First-principles data

CaZnSi (P6_3/mmc) / r²SCAN (remark: doubtful: the average over energy may be far from the value at the Fermi level itself, and can even change the other way) / density of states within about 0.4 eV of the Fermi level: 0.246 states/eV per atom
Ba2RuZnN (P4/mmm), substitutional fluorine on the nitrogen site (F(N)), 1 out of 6 / HISS / density of states within about 0.4 eV of the Fermi level: 0.439 states/eV per atom
La2BiTe (I4_1/amd), neutral lanthanum self-interstitial (La(i)), 32-atom host supercell / PBEsol / density of states within about 0.4 eV of the Fermi level: 0.609 states/eV per atom
HfV2B6 (P-31m), Ga substituting for B, 1 in 18 / PBEsol / density of states within about 0.4 eV of the Fermi level: 0.423 states/eV per atom